Calculated properties

PET-OMAD-S (machine-learned potential) gives Sn₇C₃ [Cm, No. 8] a K0 of 46 GPa.
PET-MAD-S 1.6 (machine-learned potential) predicts that Ga₂Pd₉Hf [P4/mmm, No. 123] (on the lattice of HfPd9Sn2) has a K0 of 116 GPa.
PET-OMat-S (machine-learned potential) predicts that CoNb₇ [Im3̄m, No. 229] has a K0 of 178 GPa.
PBEsol gives KYbSe₂ (potassium ytterbium diselenide) [P6₃/mmc, No. 194] a K0 of 41 GPa.
PBEsol gives BiTi₂Sc₂Sb [Cmcm, No. 63] a K0 of 94 GPa.
PET-OMat-S (machine-learned potential) predicts that AlB₆P₇ [R3, No. 146] has a K0 of 134 GPa.
r²SCAN predicts that ScIn3C3 [P63/mmc] has a K0 of 125 GPa.
r²SCAN predicts that ZrSc₈P₆ [R3̄, No. 148] (at 1.5 GPa) has a K0 of 79 GPa.
PBEsol gives Rh₄MnTi₅ [P4/mmm, No. 123] a K0 of 207 GPa.
PET-OMat-S (machine-learned potential) gives AlHf₂ [I4/mmm, No. 139] a K0 of 108 GPa.
PET-OMat-S (machine-learned potential) predicts that Au8Ag3 [C2/m] has a K0 of 123 GPa.
r²SCAN gives AlPt₂Pd [P4/mmm, No. 123] a K0 of 226 GPa.
r²SCAN predicts that CoMn2TiO6 [R3] has a K0 of 189 GPa.
CAM-B3LYP predicts that Cu2AlInO4 [R-3m] has a K0 of 157 GPa.
PBEsol gives Sn₂Ag₆Ca [P4/mmm, No. 123] a K0 of 76 GPa.
PBEsol gives K₂H₂Te [C2/c, No. 15] a K0 of 14 GPa.
PBEsol gives LuCu6S8 [Fm-3m] a K0 of 74 GPa.
MACE-MPA-0 (machine-learned potential) predicts that Hg₂PtPd₂O₈ [C2/m, No. 12] has a K0 of 94 GPa.
PBEsol predicts that CoNi₄Nb [F4̄3m, No. 216] has a K0 of 235 GPa.
PET-OMat-S (machine-learned potential) predicts that Ga₄NAs₂Bi [R3m, No. 160] has a K0 of 54 GPa.
SevenNet-0 (machine-learned potential) gives PbHgBa [P6₃/mmc, No. 194] a K0 of 26 GPa.
MACE-MPA-0 (machine-learned potential) gives NiPdCo₂Fe₄ [P4mm, No. 99] (remark: doubtful: it relaxed to a cell whose proportions differ from the given one's by over 8%) a K0 of 176 GPa.
PBEsol gives Ni₂Pd₃La [P6/mmm, No. 191] a K0 of 153 GPa.
PBEsol gives CdScPdNi [F-43m] a K0 of 130 GPa.